Calculated properties

1. Ti3B3N (Cmcm), (001) surface, 7.5 Å film: DFT (PBEsol) workfunction 3.93 eV
2. Bi2Fe4O9 (Pbam), P substitutional on O (site 1 of 4), 1 in 18: r2SCAN meta-GGA (remark: not the ground state) largest on-site spin moment 4.045 μB
3. L12 Pt3In (Pm-3m), (111) surface, 6.9 Å film: r2SCAN meta-GGA mean distance to the closest neighbouring atom 2.790 Å, z_max − z_min of the slab's atomic positions 4.973 Å, minimum nearest-neighbour distance 2.777 Å
4. NaNiO2 (P21/c), (010) surface, 9.0 Å film: r2SCAN meta-GGA total magnetic moment per atom 0.25 μ_B/atom
5. BaSr2Zn4 (Immm), (100) surface, 6.6 Å film: DFT (PBEsol) DOS near EF (about ±0.2 eV) 0.809 states/eV per atom
6. BaLaSi2 (Cmcm), (100) surface, 6.8 Å film: PET-MAD-S 1.6 (machine-learned potential) E_surf 1.05 J m⁻²
7. TiCo2Al2, (100) thin film, about 11 Å thick: DFT (PBEsol) total magnetic moment per atom 0.24 μ_B/atom
8. ScAgSe2 (P-3m1), (10-10) surface, 6.7 Å film: DFT-LDA (remark: doubtful: it includes the strain energy of another functional's geometry) E_surf 0.70 J m⁻²
9. Y2Sc4Ge3O2 (I4/mmm), neutral vacant Ge site (8-fold site), 33-atom cell: r2SCAN+rVV10 DOS near EF (about ±0.4 eV) 0.602 states/eV per atom
10. LaFePtB2 (F222): BEEF-vdW cell volume per atom 14.8 A^3/atom
11. Co2PtPd (P4/nmm): GAM DOS near EF (about ±0.2 eV) 0.987 states/eV per atom, degree of spin polarisation around EF -71.38 %, largest on-site spin moment 2.096 μB
12. TiNb2WAl12 (Cmm2), neutral interstitial H atom, 48-atom cell, from the pure elements: MACE-MPA-0 (machine-learned potential) formation energy 0.32 eV
13. OsGa2 (Fddd), (001) surface, 6.5 Å film: DFT (PBEsol) E_surf 2.03 J m⁻²
14. Hg2STe (I-42d), (110) surface, 4.4 Å film: r2SCAN meta-GGA calculated direct band gap 1.531 eV
15. Ta3NbB4 (Pm-3m): HSE06 hybrid DFT cell volume per atom 12.0 A^3/atom
16. Co2Se2BrCl (P-1): r2SCAN+rVV10 D_calc 5.470 g/cm³, mean distance to the closest neighbouring atom 2.349 Å, cell length a 6.645 Å, cell parameter along the b axis 6.768 Å, c-axis lattice parameter 6.846 Å, mean separation ⟨d⟩ between bromine and its 3 closest neighbors 2.477 Å
17. BiF3 (Cmcm), (100) surface, 9.5 Å film: r2SCAN+D4+SOC ionization potential 7.34 eV
18. BaGaAl (P-6m2), (11-20) surface, 13.3 Å film: SCAN+rVV10 DOS near EF (about ±0.2 eV) 0.703 states/eV per atom
19. TiWAl6 (C2/m), neutral N interstitial, 24-atom cell: rev-vdW-DF2 DOS near EF (about ±0.4 eV) 0.341 states/eV per atom
20. BaSrCa2Sn2 (Pmn21): PET-MAD-S 1.6 (machine-learned potential) formation energy -0.82 eV/atom
21. Pd8Ag (I4/mmm): PET-OMAD-S (machine-learned potential) formation energy 0.00 eV/atom
22. Nb3TiC2Ge2 (P3m1), (11-20) surface, 7.9 Å film: DFT (PBEsol) workfunction 3.91 eV
23. ZnGa5O8 (I-4m2), neutral vacant O site (next to 4 Ga), 28-atom cell, from the pure elements: DFT-LDA (remark: doubtful: it includes the strain energy of another functional's geometry) formation energy 4.53 eV
24. AgCdAlTe3 (Cm), (010) surface, 11.1 Å film: r2SCAN meta-GGA E_surf 0.26 J m⁻²
25. Cu3Pd5Sn3 (Cm): DFT-LDA DOS near EF (about ±0.4 eV) 0.363 states/eV per atom
26. Sc2HfB6 (P6/mmm), (10-10) surface, 14.1 Å film: r2SCAN meta-GGA mean distance to the closest neighbouring atom 2.005 Å, z_max − z_min of the slab's atomic positions 12.79 Å, minimum nearest-neighbour distance 1.642 Å
27. Sc2Ag3Ga2 (C2/m), Zn substitutional on Ga, 1 in 8: DFT (PBEsol) DOS near EF (about ±0.4 eV) 0.563 states/eV per atom
28. In2GaTeSe2 (Cm): PET-OMat-S+D3(BJ) (machine-learned potential) B0 27 GPa
29. HfMnIrRh (F-43m), (110) surface, 6.6 Å film: HISS (remark: doubtful: it includes the strain energy of another functional's geometry) E_surf 2.36 J m⁻²
30. Ca2Pt3CuAs4 (P-4m2), neutral As vacancy (site 3 of 3), 30-atom cell: r2SCAN+SOC DOS near EF (about ±0.4 eV) 0.412 states/eV per atom
31. Sr2CuNi3Sb4 (C222), Ag substituting for Ni (5-fold site), 1 in 9: r2SCAN meta-GGA DOS near EF (about ±0.4 eV) 0.458 states/eV per atom
32. Al3BP4 (Cm): DFT (PBEsol) θD from elastic constants 598.1 K